Simulation summary

Crystal	Space group	Case	Method	Remark	Result
YIn7	Fm-3m	neutral In-on-Y antisite, 32-atom cell, Y-rich	MACE-MPA-0 (machine-learned potential)	-	formation energy 2.3 eV
MoReSn2S8	P1, no. 1	indium-on-tin substitution (In_Sn) (site 1 of 2), 1 in every 6 substituted	HSE06 hybrid DFT	-	density of states within about 0.4 eV of the Fermi level 0.229 states/eV per atom
Ru3CuAl6	Amm2, no. 38	-	DFT-LDA	-	density of states within about 0.2 eV of the Fermi level 0.349 states/eV per atom
chromium(II) bromide(001) slab	P4_2/mnm, no. 136	3.7 Å thick layer	HSE06 hybrid DFT	-	largest spin moment on one atom 3.723 μB
TaZn3	P6_3/mmc, no. 194	niobium-on-tantalum substitution (Nb_Ta) (site 2 of 2), 1 in every 12 substituted	HSE06 hybrid DFT	-	density of states within about 0.4 eV of the Fermi level 0.256 states/eV per atom
scandium(III) selenide	Fddd, no. 70	-	r2SCAN meta-GGA	-	formation energy -2.0 eV per atom
TiGeTe4	Cmc21	-	HISS+SOC	-	computed smallest direct gap 0.925 eV; hole mass (harmonic mean over directions) 0.377 m_e
NaZr2AsTe2(11-20) slab	R-3m, no. 166	4.0 Å thick layer	r2SCAN meta-GGA	-	surface energy 0.6 J/m²
ScGaN2	C2/m	(010) surface, 6.2 Å film	HSE12s	doubtful: the cells may differ in a second way, such as a distortion that only some of them made, so their differences needn't come from the stated change	ionization energy 4.7 eV
Nb3Au2	I4/mmm	(110) surface, 7.2 Å film	vdW-DF2	doubtful: it includes the strain energy of another functional's geometry	surface energy 1.3 J/m²
Be2SnSiAs4	I-4, no. 82	-	DFT (PBEsol)	-	elastic constant C44 59.37 GPa; Poisson's ratio (Hill average) 0.230; longitudinal speed of sound in a polycrystal 5.409 km/s; transverse speed of sound in a polycrystal 3.205 km/s; elastic Debye temperature 387.0 K; hole mass (harmonic mean over directions) 0.183 m_e
NaCl-type cerium monoxide	-	neutral oxygen-site vacancy (V_O), Ce-rich environment, 32 atoms per supercell	r2SCAN meta-GGA	-	formation energy 0.9 eV
Pt5Se9Te	Cm, no. 8	free-standing 2D crystal, 2-layer stack	rVV10	-	cleavage energy 0.6 J/m²
Co3Si	Cmcm	-	HSE06 hybrid DFT	-	magnetic moment 1.0 μB per atom
La11ZrZn12Sn12	P-31m, no. 162	-	r2SCAN meta-GGA	-	lattice constant a 7.895 Å; lattice constant c 17.16 Å
W2MoAl3N6	P3m1, no. 156	indium-on-molybdenum substitution (In_Mo), 1 in every 4 substituted	r2SCAN meta-GGA	-	lattice constant a 3.022 Å; lattice constant c 17.08 Å; mean distance from the doped site to its 4 nearest neighbours 2.208 Å; change in volume per atom 1.173 %
thallium antimony telluride	C2/m, no. 12	-	SOGGA	-	computed band gap 0.0 eV
Mo3Pd13	Amm2, no. 38	neutral molybdenum-site vacancy (V_Mo) (next to 1 Mo and 11 Pd), Mo-rich environment, 32 atoms per supercell	MS1	doubtful: it includes the strain energy of another functional's geometry	formation energy 1.7 eV
Ta7Ni6(10-11) slab	R-3m, no. 166	4.2 Å thick layer	r2SCAN meta-GGA	-	computed band gap 0.0 eV
Zr3Co2In3	P31m	neutral In-on-Co antisite, 24-atom cell	r²SCAN+rVV10	-	density of states within about 0.4 eV of the Fermi level 0.509 states/eV per atom
Ga4AlBN4BiSb	Cm	-	DFT (PBEsol)	-	volume 15 Å³ per atom
MgZrPdCu(110) slab	F-43m, no. 216	11.3 Å thick layer	HSE06 hybrid DFT	-	computed band gap 0.0 eV
Ca2Ir2Al3	C2/m, no. 12	neutral calcium-on-aluminum antisite (Ca_Al) (next to 2 Al and 4 Ir), supercell size: 28 atoms, reference: pure elements	DFT (PBEsol)	-	formation energy 2.1 eV
ScNbRuRh	F-43m, no. 216	neutral ruthenium-on-scandium antisite (Ru_Sc), supercell size: 32 atoms, reference: pure elements	DFT (PBEsol)	-	formation energy 1.8 eV